First-principles data

crystal	space group	system	method	result
lanthanum cobalt carbide (LaCoC2)	Amm2	-	optB88-vdW	density of states within about 0.2 eV of the Fermi level 0.391 states/eV per atom; mean Fermi velocity 2.001 10⁵ m/s
Ta2CO	P4/mmm	-	r2SCAN+SOC	density of states within about 0.2 eV of the Fermi level 0.451 states/eV per atom
Zr-Pt-Cu-Al compound Zr2PtCuAl4	Amm2	-	r2SCAN+SOC	density of states within about 0.2 eV of the Fermi level 0.509 states/eV per atom
PbSiGe6	I-4	(001) plane strained biaxially by +3%	GGA-PBEsol	density of states within about 0.2 eV of the Fermi level 0.053 states/eV per atom; energy relative to the unstrained cell 13.46 meV/atom; mean in-plane stress, positive in tension 2.795 GPa
CsCl-type RhAl	-	-	r2SCAN meta-GGA	density of states within about 0.2 eV of the Fermi level 0.250 states/eV per atom; mean Fermi velocity 5.479 10⁵ m/s
molybdenum tungsten oxide (MoWO5)	Amm2	-	rMS-RPBEl	density of states within about 0.2 eV of the Fermi level 0.321 states/eV per atom
ordered Ti2Si0.5Sn0.5	C2/m	fixed Ti4AlSn cell	r2SCAN-L	density of states within about 0.2 eV of the Fermi level 0.865 states/eV per atom
titanium tantalum nickel silicide (TiTaNi2Si2)	Amm2	-	r2SCAN+rVV10	density of states within about 0.2 eV of the Fermi level 0.556 states/eV per atom
Hf-Pd-Pt compound Hf2PdPt3	P4mm	-	MS-B86bl	density of states within about 0.2 eV of the Fermi level 0.584 states/eV per atom
Ti4GaGe	P4/mmm	on the lattice of V4GaGe	optB88-vdW	density of states within about 0.2 eV of the Fermi level 0.750 states/eV per atom
Ge2Si3C3	P3m1	+1.5% shear strain between [11-20] and [1-100]	AM05	density of states within about 0.2 eV of the Fermi level 0.310 states/eV per atom; energy relative to the unstrained cell -6.509 meV/atom; shear stress 1.486 GPa
SrCuAsF	P4/nmm	+2.25% shear, axes [100] and [001]	HSE06 hybrid DFT	density of states within about 0.2 eV of the Fermi level 0.297 states/eV per atom; energy relative to the unstrained cell 1.141 meV/atom; shear stress 0.890 GPa